Formula & Space group & System & Theory & Remark & Computed VBM–CBM gap [eV] & expt. \\
\hline
Ba₃GeSn₂O₉ & P3̄m1 & using the Ba₃PbSn₂O₉ cell parameters & HSE03 & doubtful & 0.70 & - \\
VLiNaKSe₄ & I4̄ & - & HSE06 & - & 1.90 & - \\
TaCs₃S₂Se₂ & Fmm2 & +2% isotropic strain within the (001) plane & DD-r2SCANH & - & 4.60 & - \\
Ga₅C₃N & P6₃mc & - & evGW0@r2SCAN & - & 1.36 & - \\
RhMo₂Nb₂Ta & I4mm & pressure: 4 GPa & HSE06 & - & 0.00 & - \\
NiRuSc₂ & P4/mmm & pressure: 20 GPa & PBEsol & - & 0.00 & - \\
zirconia & R3̄m & - & HSE06+D3(BJ) & - & 5.66 & ZrO2 (phase not stated): band gap 5.7 eV (approximate) \\
Pd₇Ti & Fm3̄m & +3% isotropic strain within the (001) plane & HISS & - & 0.00 & - \\
In3Al3N5Sb & Cm & - & HSE06 & - & 0.00 & - \\
Ti2Mo2N3 & I4/mmm & - & r²SCAN & - & 0.00 & - \\
SnTi₂PbO₆ & Amm2 & +2.4% isotropic strain within the (001) plane & HSE06 & - & 2.30 & - \\
KSeO₂H & P2₁/m & - & r²SCAN & - & 3.14 & - \\
SnPb₂Br₆ & R3̄m & pressure: 4 GPa & RS-DDH & - & 2.93 & - \\
zirconium monogermanide & P2₁/m & - & HSE06 & - & 0.00 & ZrGe (Pnma): band gap 0 eV (metallic, no gap) \\
Ni2AgZn & P4/mmm & - & r2SCAN+rVV10 & - & 0.00 & - \\
Al₃GaIn₂As₆ & C222 & using the In₂GaAl₃Sb₆ cell parameters & PBEsol+D3 & - & 0.00 & - \\
CsLiSe & P4/nmm & - & SCAN & - & 2.80 & - \\
PtHfSSe₃ & P3m1 & +4.5% (0001) biaxial strain, out-of-plane dimension fixed & HSE06+D3 & - & 1.09 & - \\
MgMoN2 & P63/mmc & - & HSE06 & - & 1.27 & - \\
SiAsN & P2₁3 & - & GW (G₀W₀@r2SCAN) & - & 1.47 & - \\
Cu₂Mg₃ & P3̄m1 & using the Mg₃Zn₂ cell parameters & LDA & - & 0.00 & - \\
Hg2Be2SSe3 & P3m1 & - & B3LYP & - & 1.27 & - \\
MnCd₃Se₄ & R3m & - & HSE12s & not the ground state & 1.54 & - \\
NbCsNa₂O₄ & I4̄2m & - & PBEsol & - & 3.91 & - \\